Simulation summary

compound & space group & system & experiment & theory & remark & surface energy [J/m2] \\
\hline
(110)-oriented rutile titania surface & - & 6.4 Å film & TiO2 (rutile, P42/mnm): mean surface energy 2.2 J/m² (calorimetry) & DFT (PBEsol) & doubtful: it includes the strain energy of another functional's geometry & 0.52 \\
In & P63/mmc & (0001) surface, 5.4 Å film & In (I4/mmm): mean surface energy 0.63 J/m² (generally measured just below the melting point) & PBEsol+SOC & doubtful: it includes the strain energy of another functional's geometry & 0.44 \\
InGaSb2 & P3m1 & (11-20) surface, 4.5 Å film & - & PET-MAD-S 1.6 (machine-learned potential) & - & 0.38 \\
(100)-oriented C1 N1 Ti4 surface & C2/m, #12 & 4.5 Å film & - & MACE-MPA-0 (machine-learned potential) & - & 1.98 \\
(100)-oriented C1 Ge2 Si2 Sn1 surface & Imm2, #44 & 5.6 Å film & - & DFT-LDA & - & 1.29 \\
titanium platinum silicide (TiPtSi$_2$) & Pmn2$_1$, #31 & (100) face, 6.1 Å film & - & MACE-MPA-0 (machine-learned potential) & - & 1.19 \\
(010)-oriented Be3 S1 Se2 Te1 Zn1 surface & Cm, #8 & 3.8 Å film & - & DFT (PBEsol) & doubtful: it includes the strain energy of another functional's geometry & 0.72 \\
Co-Cu compound CoCu & P$\bar{6}$m2, #187 & (11$\bar{2}$0) face, 8.6 Å film & - & DFT-LDA & - & 2.90 \\
zirconium titanium niobium nitride (Zr$_2$Ti$_2$NbN$_5$) & Immm, #71 & (010) face, 6.6 Å film & - & DFT (r2SCAN) & doubtful: it includes the strain energy of another functional's geometry & 1.38 \\
(11$\bar{2}$0)-oriented hexagonal indium(III) nitride surface & - & 5.3 Å film & - & DFT-LDA & doubtful: it includes the strain energy of another functional's geometry & 1.66 \\
Nb2CN & Imm2 & (100) surface, 6.0 Å film & - & DFT (PBEsol) & - & 3.23 \\
samarium (Sm) & R$\bar{3}$m, #166 & (0001) face, 6.1 Å film & - & DFT (PBE) & - & 0.57 \\
ferroelectric LiNbO3 & R3c & (11-20) surface, 7.6 Å film & - & PET-OMAD-S (machine-learned potential) & - & 1.20 \\
Pt-Ni compound Pt$_2$Ni & P$\bar{3}$m1, #164 & (0001) face, 12.9 Å film & - & WC & doubtful: it includes the strain energy of another functional's geometry & 1.59 \\
gallium aluminum phosphide (GaAlP$_2$) & P3m1, #156 & (11$\bar{2}$0) face, 7.8 Å film & - & DFT-LDA & doubtful: it includes the strain energy of another functional's geometry & 0.94 \\
(11$\bar{2}$0)-oriented Al1 Ga1 P1 Sb1 surface & P3m1, #156 & 8.2 Å film & - & DFT (r2SCAN) & doubtful: it includes the strain energy of another functional's geometry & 0.49 \\
SnSeS & Imma & (110) surface, 10.6 Å film & - & revPBE+D3(BJ) & doubtful: it includes the strain energy of another functional's geometry & 0.61 \\
(100)-oriented Cd2 S1 Se1 surface & Pmn2$_1$, #31 & 8.4 Å film & - & LAK & doubtful: it includes the strain energy of another functional's geometry & 0.44 \\
(11$\bar{2}$0)-oriented As1 In2 P1 surface & R3m, #160 & 10.6 Å film & - & MACE-MPA-0 (machine-learned potential) & - & 0.51 \\
HfZrN2 & P4/mmm & (110) surface, 9.1 Å film & - & DFT (PBE) & - & 1.47 \\
Mg3Au & P63/mmc & (0001) surface, 4.3 Å film & - & AM05 & doubtful: it includes the strain energy of another functional's geometry & 0.88 \\
scandium gallium oxide (ScGaO$_3$) & R3c, #161 & (11$\bar{2}$0) face, 7.7 Å film & - & DFT (PBEsol) & - & 1.37 \\
(001)-oriented orthorhombic dimolybdenum carbide surface & - & 5.2 Å film & - & MACE-MPA-0 (machine-learned potential) & - & 3.11 \\
(110)-oriented chalcopyrite magnesium silicon nitride surface & - & 6.5 Å film & - & DFT-LDA & doubtful: it includes the strain energy of another functional's geometry & 2.44 \\